Simulation summary

Cu (Fm3̄m, no. 225), magnesium as a solute on the (111) face, close-packed B step (triangular riser) of the non-reconstructed (332) vicinal face, 11.7 Å terrace width, Mg line density 1 per 7.6 Å of step by r2SCAN+rVV10 on rescaled PBEsol geometries (remark: this method missed its lab check) → binding energy to the step (from its best terrace site to its best step site, positive if it gathers at steps) 0.24 eV, change in the step energy per length (on moving the Mg from the terrace to the step) -32 meV/Å, log10 of the ratio of its best step site's occupancy to its best terrace site's (dilute Boltzmann estimate at 25 °C) 4.0, log10 of the ratio of its best step site's occupancy to its best terrace site's (dilute Boltzmann estimate at 200 °C) 2.5, log10 of the ratio of its best step site's occupancy to its best terrace site's (dilute Boltzmann estimate at 400 °C) 1.8
Rh (Fm3̄m, no. 225), atomic Cl adsorbate on the (111)-oriented surface, close-packed B step (triangular riser) of the non-reconstructed (332) vicinal face, 12.3 Å terrace width, Cl line density 1 per 8.0 Å of step by RPBE on rescaled PBEsol geometries (remark: the same calculation in r2SCAN+rVV10 missed its lab check) → binding energy to the step (from its best terrace site to its best step site, positive if it gathers at steps) 0.31 eV, change in the step energy per length (on moving the Cl from the terrace to the step) -38 meV/Å, log10 of the ratio of its best step site's occupancy to its best terrace site's (dilute Boltzmann estimate at 25 °C) 5.2, log10 of the ratio of its best step site's occupancy to its best terrace site's (dilute Boltzmann estimate at 200 °C) 3.3, log10 of the ratio of its best step site's occupancy to its best terrace site's (dilute Boltzmann estimate at 400 °C) 2.3